* copper indium oxide [R3m, #160]: PBEsol density of states within about 0.2 eV of the Fermi level 0.382 states/eV per atom, mean Fermi velocity 1.916 10⁵ m/s
* delta-AuSn [P63/mmc]: LAK density of states within about 0.2 eV of the Fermi level 0.334 states/eV per atom, mean Fermi velocity 11.62 10⁵ m/s
* RuCu [P-6m2, #187]: rSCAN density of states within about 0.2 eV of the Fermi level 1.208 states/eV per atom, mean Fermi velocity 3.757 10⁵ m/s
* TaMoSSe3 [P3m1, #156], ε_biax = +2% in the (0001) plane, all other strains zero: PBE+D3(BJ) density of states within about 0.2 eV of the Fermi level 0.449 states/eV per atom, energy relative to the unstrained cell 10.38 meV/atom, mean in-plane stress, positive in tension 4.255 GPa
* IrNiGeSi [Pmc21, #26], +1.2% uniaxial deformation along [001]: LDA density of states within about 0.2 eV of the Fermi level 0.347 states/eV per atom, uniaxial stress, positive in tension 2.288 GPa
* In2Al2PAs3 [R3m, #160], ε_biax = -2.4% in the (11-20) plane, all other strains zero: PBEsol density of states within about 0.2 eV of the Fermi level 0.418 states/eV per atom, energy relative to the unstrained cell 14.10 meV/atom, mean in-plane stress, positive in tension -4.972 GPa
* GeSi3C3Sn [P3m1, #156]: r2SCAN density of states within about 0.2 eV of the Fermi level 0.192 states/eV per atom
* AlSbP2Cl2 [P2/m]: PBEsol (remark: doubtful) density of states within about 0.2 eV of the Fermi level 0.254 states/eV per atom